Simulation summary

* CdZn3S4 [P-43m]: DFT (r2SCAN) E_f -0.92 eV atom⁻¹
* BaSrMnSe3 [Pnma, #62], (100) surface, Ba-terminated, with Se beneath, from the bulk band edges: hybrid DFT (HSE06) EA 2.10 eV
* Ti3GaC2 [P6_3/mmc, #194], titanium vacancy diffusion, path: the easiest: r²SCAN on a learned potential's paths activation energy for migration 3.50 eV
* MgSnSb2 [I-42d, #122], Fe(Sn) center: r²SCAN+rVV10 with HSE06 band edges unpaired-spin count for q = 0 4, unpaired-spin count for q = -1 5, unpaired-spin count for q = -2 4
* alpha-quartz SiO2 [P3221], N on O's site next to interstitial Cu: hybrid DFT (HSE06) metastable acceptor ionization energy (0/-1) 7.44 eV, metastable E_c − ε(0/-1) 0.34 eV
* antiperovskite Mn3RhN [Pm-3m], (100) surface, ending in Mn2N over MnRh: DFT (r2SCAN) work function Φ 3.61 eV
* Bi3(TeO6)(BO3) [P6_3, #173], Sn(Bi) center: r²SCAN with HSE06 band edges ZPL (h⁺ capture at q = -1) 2.19 eV, relaxation energy for hole capture in charge state -1 1.08 eV, mean phonon energy E_ph for capture of a hole by the -1 charge state 50 meV, lower bound on the HR factor for hole capture at charge -1 21.5, classical activation energy for non-radiative capture of a hole by the defect with charge -1 0.29 eV, emission peak energy for radiative hole capture in charge state -1 1.12 eV
* La3MgBi5 [P6_3/mcm, #193], (10-10) surface, La-terminated, with Bi beneath: r²SCAN+rVV10 surface energy per unit area 0.64 J/m2
* K2Na4Be2O5 [P42/mnm], O vacancy, site 2a at 0 0 0: r²SCAN with HSE06 band edges (remark: further charges may be stable) emission bandwidth at room temperature for electron capture by a center of charge +2 0.65 eV
* monoclinic HfO2 [P21/c], Sc on Hf's site next to Sc on Hf's site: hybrid DFT (HSE06) (remark: the host may rearrange around Sc_Hf–Sc_Hf(+2)) μ_spin(q = +2) 2 μB
* Y4Ni3Cu [Pmm2], (001) surface, ending in Y over Ni: DFT (r2SCAN) work function Φ 2.79 eV
* Ba2LaTaO6 [P21/c], O vacancy, site 4e at 0.2 0.0 0.27: r²SCAN with HSE06 band edges (remark: further charges may be stable) unpaired-spin count for q = +2 0.00, unpaired-spin count for q = +1 1, unpaired-spin count for q = 0 0.00